RPBE//rev-vdW-DF2 predicts that CH3CH2I adsorbed on Ru(0001) precovered with 1.3 cod per nm² (1.59 nm² cell, cod: 1,5-cyclooctadiene) (remark: the same calculation in rev-vdW-DF2 missed its lab check on clean surfaces) has an Ead (negative = bound) of -0.17 eV.

r²SCAN+rVV10 gives MoF₆ on the fluorinated rutile SnO₂(110) surface carrying 4.7 terminal and 4.7 bridging F atoms per nm² (0.78 intact molecules per nm²) (remark: not checked against measurements; depends on the slab's thickness) an energy of adsorption, negative when adsorption is favorable of -0.39 eV.

optB88-vdW//rev-vdW-DF2 predicts that SiCl₄ on NiSi(111) (Ni/Si termination) precovered by N,N′-diisopropylacetamidinate at 1.3 per nm² (1.54 nm² cell, iPr-amd: N,N'-diisopropylacetamidinate) (remark: the same calculation in rev-vdW-DF2 missed its lab check on clean surfaces) has an Ead (negative = bound) of -0.65 eV.

RPBE-D3//r²SCAN+rVV10 gives aniline adsorbed on 4H-SiC(000-1), with one H on each top C atom (1.02 intact molecules per nm²) (remark: not checked against measurements) an energy of adsorption, negative when adsorption is favorable of -0.55 eV.

RPBE-D3//r²SCAN+rVV10 gives NF3 adsorbed on hydroxylated monoclinic HfO2(001), with 7.6 bridging OH per nm² (coverage 0.95 per nm², intact) (remark: not checked against measurements; at best metastable, as a reacted form is lower in r2SCAN+rVV10) an energy of adsorption, negative when adsorption is favorable of -0.10 eV.

rev-vdW-DF2//r²SCAN+rVV10 predicts that BCl₃(ads) on a-Ta₂O₅, OH site density 4.7 /nm² (0.79 intact molecules per nm²) (remark: not checked against measurements; one small patch, and a learned potential made the glass; the surface is metastable, as it has a lower form) has an energy of adsorption, negative when adsorption is favorable of -1.52 eV.

r²SCAN+rVV10//rev-vdW-DF2 predicts that CH₃/F-covered γ-TiAl(110) (Al-terminated, 17.5 F/nm²) (surface cell area 1.37 nm²) (remark: the same calculation in rev-vdW-DF2 missed its lab check on clean surfaces; the surface itself rearranges; the layer rearranges into a lower form than its reference; the layer has a lower arrangement that the search missed; the search may have missed a lower arrangement of the layer; may include a further rebuilding of the surface; the slab's lower magnetic state isn't used) has an Ead (negative = bound) of -2.49 eV and a change in adsorption energy relative to the clean surface (positive = weaker binding) of -0.80 eV.

rev-vdW-DF2//r²SCAN+rVV10 predicts that SiMe3(NMe2) adsorbed on α-cristobalite SiO2(101) with 4.9 Cl per nm² (0.61 intact molecules per nm²) (remark: not checked against measurements) has an energy of adsorption, negative when adsorption is favorable of -0.38 eV.

HSE06-D3//r²SCAN+rVV10 gives pyridine adsorbed on fluorinated hexagonal La2O3(0001), with 15.0 F per nm² (0.83 intact molecules per nm²) (remark: not checked against measurements; one of several forms of this termination; the surface is metastable, as it has a lower form) an energy of adsorption, negative when adsorption is favorable of -1.11 eV.

rev-vdW-DF2//r²SCAN+rVV10 predicts that CO on MgO(111) after fluorination, bearing 13.1 bridging F per square nanometre (1.09 intact molecules per nm²) (remark: not checked against measurements) has an energy of adsorption, negative when adsorption is favorable of -0.08 eV.

optB88-vdW//rev-vdW-DF2 gives SiH2I2 adsorbed on Si-terminated tetragonal MoSi2(112) precovered with 3.6 (Cp) per nm² (surface cell area 1.65 nm²) (remark: the same calculation in rev-vdW-DF2 missed its lab check on clean surfaces; the search may have missed a lower arrangement of the layer) an Ead (negative = bound) of -0.56 eV.

r²SCAN+rVV10//rev-vdW-DF2 predicts that Si₂H₆ adsorbed at Co/Si-terminated CoSi(100) with 0.6 nm⁻² of pre-adsorbed iPr-dad (1.56 nm² cell, iPr-dad: 1,4-diisopropyl-1,4-diazabutadiene) (remark: the same calculation in rev-vdW-DF2 missed its lab check on clean surfaces; it may split as it lands; the slab's lower magnetic state isn't used) has an Ead (negative = bound) of -2.73 eV.

r²SCAN+rVV10 gives RuCp2 adsorbed on hydroxylated monoclinic ZrO2(001), with 7.5 bridging OH per nm² (0.93 intact molecules per nm²) (remark: not checked against measurements) an energy of adsorption, negative when adsorption is favorable of -0.73 eV.

r²SCAN+rVV10//rev-vdW-DF2 gives the SiF₂ adsorbate on the Si termination of HfSi(210) (axis convention b < c < a) (remark: the same calculation in rev-vdW-DF2 missed its lab check) an Ead (negative = bound) of -2.23 eV and a formation energy w.r.t. HF(g) + SiH₄(g) + H₂(g) of -3.09 eV.

RPBE//rev-vdW-DF2 gives SiHCl3 adsorbed on Si-terminated CoSi2(111) precovered with 6.3 CH2CHCH2 per nm² (1.12 nm² cell) (remark: the same calculation in rev-vdW-DF2 missed its lab check on clean surfaces; the surface itself rearranges; the search may have missed a lower arrangement of the layer) an Ead (negative = bound) of 0.19 eV and a change in adsorption energy relative to the clean surface (positive = weaker binding) of -0.03 eV.

RPBE-D3//r²SCAN+rVV10 predicts that Si2Cl6 adsorbed on fluorinated bixbyite Y2O3(111), with 3.1 bridging F per nm² (coverage 0.52 per nm², intact) (remark: not checked against measurements; at best metastable, as a reacted form is lower in r2SCAN+rVV10) has an energy of adsorption, negative when adsorption is favorable of -1.53 eV.